DFT results

binary-encounter-Bethe (BEB) theory on Hartree-Fock orbitals with an ωB97M-V threshold predicts that gaseous V(SH)3 (name: tris(sulfanyl)vanadium) (remark: not checked against measurements; its ionization threshold is unsure; Hartree-Fock's electronic state may differ from DFT's) has a σ<sub>ion</sub> (total, electron impact, 70 eV) of 14.9 Å², a σ<sub>ion</sub> (total, electron impact, 100 eV) of 14.1 Å², a σ<sub>ion</sub> (total, electron impact, 200 eV) of 10.8 Å², a σ<sub>ion</sub> (total, electron impact, 500 eV) of 6.18 Å² and a σ<sub>ion</sub> (total, electron impact, 1000 eV) of 3.71 Å².
binary-encounter-Bethe (BEB) theory on Hartree-Fock orbitals with an ωB97M-V threshold predicts that gaseous SnCl2(NCMe) (name: (acetonitrile)dichlorotin) (remark: not checked against measurements) has a σ<sub>ion</sub> (total, electron impact, 70 eV) of 15.9 Å², a σ<sub>ion</sub> (total, electron impact, 100 eV) of 15.2 Å², a σ<sub>ion</sub> (total, electron impact, 200 eV) of 11.8 Å², a σ<sub>ion</sub> (total, electron impact, 500 eV) of 6.77 Å² and a σ<sub>ion</sub> (total, electron impact, 1000 eV) of 4.07 Å².
binary-encounter-Bethe (BEB) theory on Hartree-Fock orbitals with an ωB97M-V threshold gives gaseous MoCl2Br3 (name: tribromodichloromolybdenum) (remark: not checked against measurements; its ionization threshold is unsure; Hartree-Fock's electronic state may differ from DFT's) a σ<sub>ion</sub> (total, electron impact, 70 eV) of 20.9 Å², a σ<sub>ion</sub> (total, electron impact, 100 eV) of 20.0 Å², a σ<sub>ion</sub> (total, electron impact, 200 eV) of 15.4 Å², a σ<sub>ion</sub> (total, electron impact, 500 eV) of 8.82 Å² and a σ<sub>ion</sub> (total, electron impact, 1000 eV) of 5.29 Å².
binary-encounter-Bethe (BEB) theory on Hartree-Fock orbitals with an ωB97M-V threshold gives gaseous AsH2(vinyl) (name: vinylarsine) (remark: not checked against measurements) a σ<sub>ion</sub> (total, electron impact, 70 eV) of 9.52 Å², a σ<sub>ion</sub> (total, electron impact, 100 eV) of 8.99 Å², a σ<sub>ion</sub> (total, electron impact, 200 eV) of 6.82 Å², a σ<sub>ion</sub> (total, electron impact, 500 eV) of 3.87 Å² and a σ<sub>ion</sub> (total, electron impact, 1000 eV) of 2.31 Å².
binary-encounter-Bethe (BEB) theory on Hartree-Fock orbitals with an ωB97M-V threshold predicts that gaseous TaF3(OH) (name: trifluoro(hydroxo)tantalum) (remark: not checked against measurements; Hartree-Fock's electronic state may differ from DFT's) has a σ<sub>ion</sub> (total, electron impact, 70 eV) of 7.55 Å², a σ<sub>ion</sub> (total, electron impact, 100 eV) of 8.08 Å², a σ<sub>ion</sub> (total, electron impact, 200 eV) of 7.38 Å², a σ<sub>ion</sub> (total, electron impact, 500 eV) of 4.85 Å² and a σ<sub>ion</sub> (total, electron impact, 1000 eV) of 3.09 Å².
binary-encounter-Bethe (BEB) theory on Hartree-Fock orbitals with an ωB97M-V threshold predicts that gaseous MoH2Cl (name: chlorodihydridomolybdenum) (remark: not checked against measurements; Hartree-Fock's electronic state may differ from DFT's) has a σ<sub>ion</sub> (total, electron impact, 70 eV) of 8.99 Å², a σ<sub>ion</sub> (total, electron impact, 100 eV) of 8.63 Å², a σ<sub>ion</sub> (total, electron impact, 200 eV) of 6.75 Å², a σ<sub>ion</sub> (total, electron impact, 500 eV) of 3.93 Å² and a σ<sub>ion</sub> (total, electron impact, 1000 eV) of 2.37 Å².
binary-encounter-Bethe (BEB) theory on Hartree-Fock orbitals with an ωB97M-V threshold predicts that gaseous NiBr (name: nickel monobromide) (remark: not checked against measurements; Hartree-Fock's electronic state may differ from DFT's) has a σ<sub>ion</sub> (total, electron impact, 70 eV) of 7.90 Å², a σ<sub>ion</sub> (total, electron impact, 100 eV) of 7.70 Å², a σ<sub>ion</sub> (total, electron impact, 200 eV) of 6.38 Å², a σ<sub>ion</sub> (total, electron impact, 500 eV) of 4.04 Å² and a σ<sub>ion</sub> (total, electron impact, 1000 eV) of 2.56 Å².
binary-encounter-Bethe (BEB) theory on Hartree-Fock orbitals with an ωB97M-V threshold gives gaseous Fe(PF3)3 (name: tris(trifluorophosphine)iron) (remark: not checked against measurements; Hartree-Fock's electronic state may differ from DFT's) a σ<sub>ion</sub> (total, electron impact, 70 eV) of 16.0 Å², a σ<sub>ion</sub> (total, electron impact, 100 eV) of 17.3 Å², a σ<sub>ion</sub> (total, electron impact, 200 eV) of 16.2 Å², a σ<sub>ion</sub> (total, electron impact, 500 eV) of 10.9 Å² and a σ<sub>ion</sub> (total, electron impact, 1000 eV) of 6.97 Å².
binary-encounter-Bethe (BEB) theory on Hartree-Fock orbitals with an ωB97M-V threshold predicts that gaseous LuOF (name: fluorooxolutetium) (remark: not checked against measurements; Hartree-Fock's electronic state may differ from DFT's) has a σ<sub>ion</sub> (total, electron impact, 70 eV) of 7.36 Å², a σ<sub>ion</sub> (total, electron impact, 100 eV) of 7.56 Å², a σ<sub>ion</sub> (total, electron impact, 200 eV) of 6.70 Å², a σ<sub>ion</sub> (total, electron impact, 500 eV) of 4.53 Å² and a σ<sub>ion</sub> (total, electron impact, 1000 eV) of 3.01 Å².
binary-encounter-Bethe (BEB) theory on Hartree-Fock orbitals with an ωB97M-V threshold predicts that gaseous AuMe(PMe3) (name: methyl(trimethylphosphine)gold) (remark: not checked against measurements; Hartree-Fock's electronic state may differ from DFT's) has a σ<sub>ion</sub> (total, electron impact, 70 eV) of 21.2 Å², a σ<sub>ion</sub> (total, electron impact, 100 eV) of 20.6 Å², a σ<sub>ion</sub> (total, electron impact, 200 eV) of 16.4 Å², a σ<sub>ion</sub> (total, electron impact, 500 eV) of 9.62 Å² and a σ<sub>ion</sub> (total, electron impact, 1000 eV) of 5.84 Å².
binary-encounter-Bethe (BEB) theory on Hartree-Fock orbitals with an ωB97M-V threshold gives gaseous MgH2 (name: magnesium dihydride) (remark: not checked against measurements) a σ<sub>ion</sub> (total, electron impact, 70 eV) of 4.14 Å², a σ<sub>ion</sub> (total, electron impact, 100 eV) of 3.65 Å², a σ<sub>ion</sub> (total, electron impact, 200 eV) of 2.52 Å², a σ<sub>ion</sub> (total, electron impact, 500 eV) of 1.33 Å² and a σ<sub>ion</sub> (total, electron impact, 1000 eV) of 0.772 Å².
binary-encounter-Bethe (BEB) theory on Hartree-Fock orbitals with an ωB97M-V threshold gives gaseous PdO (name: palladium monoxide) (remark: not checked against measurements; Hartree-Fock's electronic state may differ from DFT's) a σ<sub>ion</sub> (total, electron impact, 70 eV) of 6.88 Å², a σ<sub>ion</sub> (total, electron impact, 100 eV) of 6.98 Å², a σ<sub>ion</sub> (total, electron impact, 200 eV) of 6.01 Å², a σ<sub>ion</sub> (total, electron impact, 500 eV) of 3.80 Å² and a σ<sub>ion</sub> (total, electron impact, 1000 eV) of 2.38 Å².
binary-encounter-Bethe (BEB) theory on Hartree-Fock orbitals with an ωB97M-V threshold gives gaseous YH2(OH) (name: dihydrido(hydroxo)yttrium) (remark: not checked against measurements; Hartree-Fock's electronic state may differ from DFT's) a σ<sub>ion</sub> (total, electron impact, 70 eV) of 7.49 Å², a σ<sub>ion</sub> (total, electron impact, 100 eV) of 7.17 Å², a σ<sub>ion</sub> (total, electron impact, 200 eV) of 5.62 Å², a σ<sub>ion</sub> (total, electron impact, 500 eV) of 3.30 Å² and a σ<sub>ion</sub> (total, electron impact, 1000 eV) of 2.00 Å².
binary-encounter-Bethe (BEB) theory on Hartree-Fock orbitals with an ωB97M-V threshold predicts that gaseous Mg(SiH3)Cl (name: chloro(silyl)magnesium) (remark: not checked against measurements) has a σ<sub>ion</sub> (total, electron impact, 70 eV) of 10.5 Å², a σ<sub>ion</sub> (total, electron impact, 100 eV) of 9.68 Å², a σ<sub>ion</sub> (total, electron impact, 200 eV) of 7.09 Å², a σ<sub>ion</sub> (total, electron impact, 500 eV) of 3.91 Å² and a σ<sub>ion</sub> (total, electron impact, 1000 eV) of 2.31 Å².
binary-encounter-Bethe (BEB) theory on Hartree-Fock orbitals with an ωB97M-V threshold gives gaseous BMe2(NSi2H6) (name: (disilylamino)dimethylborane) (remark: not checked against measurements) a σ<sub>ion</sub> (total, electron impact, 70 eV) of 17.2 Å², a σ<sub>ion</sub> (total, electron impact, 100 eV) of 16.5 Å², a σ<sub>ion</sub> (total, electron impact, 200 eV) of 12.8 Å², a σ<sub>ion</sub> (total, electron impact, 500 eV) of 7.35 Å² and a σ<sub>ion</sub> (total, electron impact, 1000 eV) of 4.41 Å².
binary-encounter-Bethe (BEB) theory on Hartree-Fock orbitals with an ωB97M-V threshold predicts that gaseous Ir(PF3)2 (name: bis(trifluorophosphine)iridium) (remark: not checked against measurements; Hartree-Fock's electronic state may differ from DFT's) has a σ<sub>ion</sub> (total, electron impact, 70 eV) of 15.2 Å², a σ<sub>ion</sub> (total, electron impact, 100 eV) of 15.8 Å², a σ<sub>ion</sub> (total, electron impact, 200 eV) of 13.9 Å², a σ<sub>ion</sub> (total, electron impact, 500 eV) of 8.97 Å² and a σ<sub>ion</sub> (total, electron impact, 1000 eV) of 5.65 Å².
binary-encounter-Bethe (BEB) theory on Hartree-Fock orbitals with an ωB97M-V threshold predicts that gaseous Si(NMe2)(OH) (name: (dimethylamido)(hydroxo)silicon) (remark: not checked against measurements) has a σ<sub>ion</sub> (total, electron impact, 70 eV) of 12.4 Å², a σ<sub>ion</sub> (total, electron impact, 100 eV) of 12.1 Å², a σ<sub>ion</sub> (total, electron impact, 200 eV) of 9.66 Å², a σ<sub>ion</sub> (total, electron impact, 500 eV) of 5.69 Å² and a σ<sub>ion</sub> (total, electron impact, 1000 eV) of 3.45 Å².
binary-encounter-Bethe (BEB) theory on Hartree-Fock orbitals with an ωB97M-V threshold predicts that gaseous MoClBr3 (name: tribromochloromolybdenum) (remark: not checked against measurements; Hartree-Fock's electronic state may differ from DFT's) has a σ<sub>ion</sub> (total, electron impact, 70 eV) of 18.2 Å², a σ<sub>ion</sub> (total, electron impact, 100 eV) of 17.3 Å², a σ<sub>ion</sub> (total, electron impact, 200 eV) of 13.3 Å², a σ<sub>ion</sub> (total, electron impact, 500 eV) of 7.63 Å² and a σ<sub>ion</sub> (total, electron impact, 1000 eV) of 4.58 Å².
binary-encounter-Bethe (BEB) theory on Hartree-Fock orbitals with an ωB97M-V threshold gives gaseous Al(CF3)Cl (name: chloro(trifluoromethyl)aluminium) (remark: not checked against measurements) a σ<sub>ion</sub> (total, electron impact, 70 eV) of 9.51 Å², a σ<sub>ion</sub> (total, electron impact, 100 eV) of 9.64 Å², a σ<sub>ion</sub> (total, electron impact, 200 eV) of 8.17 Å², a σ<sub>ion</sub> (total, electron impact, 500 eV) of 5.09 Å² and a σ<sub>ion</sub> (total, electron impact, 1000 eV) of 3.17 Å².
binary-encounter-Bethe (BEB) theory on Hartree-Fock orbitals with an ωB97M-V threshold gives gaseous MoCl4 (name: molybdenum tetrachloride) (remark: not checked against measurements; Hartree-Fock's electronic state may differ from DFT's) a σ<sub>ion</sub> (total, electron impact, 70 eV) of 15.7 Å², a σ<sub>ion</sub> (total, electron impact, 100 eV) of 15.2 Å², a σ<sub>ion</sub> (total, electron impact, 200 eV) of 12.0 Å², a σ<sub>ion</sub> (total, electron impact, 500 eV) of 7.02 Å² and a σ<sub>ion</sub> (total, electron impact, 1000 eV) of 4.24 Å².
binary-encounter-Bethe (BEB) theory on Hartree-Fock orbitals with an ωB97M-V threshold gives gaseous TiF4(PMe3) (name: tetrafluoro(trimethylphosphine)titanium) (remark: not checked against measurements; Hartree-Fock's electronic state may differ from DFT's) a σ<sub>ion</sub> (total, electron impact, 70 eV) of 16.7 Å², a σ<sub>ion</sub> (total, electron impact, 100 eV) of 17.1 Å², a σ<sub>ion</sub> (total, electron impact, 200 eV) of 14.6 Å², a σ<sub>ion</sub> (total, electron impact, 500 eV) of 9.16 Å² and a σ<sub>ion</sub> (total, electron impact, 1000 eV) of 5.71 Å².
binary-encounter-Bethe (BEB) theory on Hartree-Fock orbitals with an ωB97M-V threshold predicts that gaseous In(SH)3 (name: tris(sulfanyl)indium) (remark: not checked against measurements) has a σ<sub>ion</sub> (total, electron impact, 70 eV) of 15.4 Å², a σ<sub>ion</sub> (total, electron impact, 100 eV) of 14.5 Å², a σ<sub>ion</sub> (total, electron impact, 200 eV) of 11.2 Å², a σ<sub>ion</sub> (total, electron impact, 500 eV) of 6.49 Å² and a σ<sub>ion</sub> (total, electron impact, 1000 eV) of 3.93 Å².
binary-encounter-Bethe (BEB) theory on Hartree-Fock orbitals with an ωB97M-V threshold predicts that gaseous AlH2(NiPr2) (name: (diisopropylamido)dihydridoaluminium) (remark: not checked against measurements) has a σ<sub>ion</sub> (total, electron impact, 70 eV) of 21.6 Å², a σ<sub>ion</sub> (total, electron impact, 100 eV) of 20.9 Å², a σ<sub>ion</sub> (total, electron impact, 200 eV) of 16.4 Å², a σ<sub>ion</sub> (total, electron impact, 500 eV) of 9.55 Å² and a σ<sub>ion</sub> (total, electron impact, 1000 eV) of 5.76 Å².
binary-encounter-Bethe (BEB) theory on Hartree-Fock orbitals with an ωB97M-V threshold gives gaseous SnHCl (name: chlorohydridotin) (remark: not checked against measurements) a σ<sub>ion</sub> (total, electron impact, 70 eV) of 7.98 Å², a σ<sub>ion</sub> (total, electron impact, 100 eV) of 7.34 Å², a σ<sub>ion</sub> (total, electron impact, 200 eV) of 5.37 Å², a σ<sub>ion</sub> (total, electron impact, 500 eV) of 2.96 Å² and a σ<sub>ion</sub> (total, electron impact, 1000 eV) of 1.75 Å².
binary-encounter-Bethe (BEB) theory on Hartree-Fock orbitals with an ωB97M-V threshold predicts that gaseous Ir(O2CH)3 (name: tris(formato)iridium) (remark: not checked against measurements; Hartree-Fock's electronic state may differ from DFT's) has a σ<sub>ion</sub> (total, electron impact, 70 eV) of 17.2 Å², a σ<sub>ion</sub> (total, electron impact, 100 eV) of 17.8 Å², a σ<sub>ion</sub> (total, electron impact, 200 eV) of 15.5 Å², a σ<sub>ion</sub> (total, electron impact, 500 eV) of 9.77 Å² and a σ<sub>ion</sub> (total, electron impact, 1000 eV) of 6.10 Å².
binary-encounter-Bethe (BEB) theory on Hartree-Fock orbitals with an ωB97M-V threshold gives gaseous WPhCl5 (name: pentachloro(phenyl)tungsten) (remark: not checked against measurements; Hartree-Fock's electronic state may differ from DFT's) a σ<sub>ion</sub> (total, electron impact, 70 eV) of 30.8 Å², a σ<sub>ion</sub> (total, electron impact, 100 eV) of 29.9 Å², a σ<sub>ion</sub> (total, electron impact, 200 eV) of 23.5 Å², a σ<sub>ion</sub> (total, electron impact, 500 eV) of 13.7 Å² and a σ<sub>ion</sub> (total, electron impact, 1000 eV) of 8.29 Å².
binary-encounter-Bethe (BEB) theory on Hartree-Fock orbitals with an ωB97M-V threshold gives gaseous HfCl(NMe2)3 (name: chlorotris(dimethylamido)hafnium) (remark: not checked against measurements; Hartree-Fock's electronic state may differ from DFT's) a σ<sub>ion</sub> (total, electron impact, 70 eV) of 30.8 Å², a σ<sub>ion</sub> (total, electron impact, 100 eV) of 30.0 Å², a σ<sub>ion</sub> (total, electron impact, 200 eV) of 23.8 Å², a σ<sub>ion</sub> (total, electron impact, 500 eV) of 14.0 Å² and a σ<sub>ion</sub> (total, electron impact, 1000 eV) of 8.46 Å².
binary-encounter-Bethe (BEB) theory on Hartree-Fock orbitals with an ωB97M-V threshold gives gaseous CoCl(CO) (name: carbonylchlorocobalt) (remark: not checked against measurements; Hartree-Fock's electronic state may differ from DFT's) a σ<sub>ion</sub> (total, electron impact, 70 eV) of 8.21 Å², a σ<sub>ion</sub> (total, electron impact, 100 eV) of 8.26 Å², a σ<sub>ion</sub> (total, electron impact, 200 eV) of 7.03 Å², a σ<sub>ion</sub> (total, electron impact, 500 eV) of 4.46 Å² and a σ<sub>ion</sub> (total, electron impact, 1000 eV) of 2.81 Å².
binary-encounter-Bethe (BEB) theory on Hartree-Fock orbitals with an ωB97M-V threshold predicts that gaseous SiCl3 (name: silicon trichloride) (remark: not checked against measurements) has a σ<sub>ion</sub> (total, electron impact, 70 eV) of 11.7 Å², a σ<sub>ion</sub> (total, electron impact, 100 eV) of 11.2 Å², a σ<sub>ion</sub> (total, electron impact, 200 eV) of 8.62 Å², a σ<sub>ion</sub> (total, electron impact, 500 eV) of 4.91 Å² and a σ<sub>ion</sub> (total, electron impact, 1000 eV) of 2.94 Å².
binary-encounter-Bethe (BEB) theory on Hartree-Fock orbitals with an ωB97M-V threshold predicts that gaseous BiBr2 (name: bismuth dibromide) (remark: not checked against measurements) has a σ<sub>ion</sub> (total, electron impact, 70 eV) of 12.6 Å², a σ<sub>ion</sub> (total, electron impact, 100 eV) of 11.6 Å², a σ<sub>ion</sub> (total, electron impact, 200 eV) of 8.45 Å², a σ<sub>ion</sub> (total, electron impact, 500 eV) of 4.64 Å² and a σ<sub>ion</sub> (total, electron impact, 1000 eV) of 2.74 Å².
binary-encounter-Bethe (BEB) theory on Hartree-Fock orbitals with an ωB97M-V threshold predicts that gaseous AlCl2(SMe) (name: dichloro(methanethiolato)aluminium) (remark: not checked against measurements) has a σ<sub>ion</sub> (total, electron impact, 70 eV) of 14.9 Å², a σ<sub>ion</sub> (total, electron impact, 100 eV) of 14.1 Å², a σ<sub>ion</sub> (total, electron impact, 200 eV) of 10.8 Å², a σ<sub>ion</sub> (total, electron impact, 500 eV) of 6.14 Å² and a σ<sub>ion</sub> (total, electron impact, 1000 eV) of 3.67 Å².
binary-encounter-Bethe (BEB) theory on Hartree-Fock orbitals with an ωB97M-V threshold predicts that gaseous RuCl3(NH2) (name: amidotrichlororuthenium) (remark: not checked against measurements; Hartree-Fock's electronic state may differ from DFT's) has a σ<sub>ion</sub> (total, electron impact, 70 eV) of 15.9 Å², a σ<sub>ion</sub> (total, electron impact, 100 eV) of 15.6 Å², a σ<sub>ion</sub> (total, electron impact, 200 eV) of 12.5 Å², a σ<sub>ion</sub> (total, electron impact, 500 eV) of 7.35 Å² and a σ<sub>ion</sub> (total, electron impact, 1000 eV) of 4.46 Å².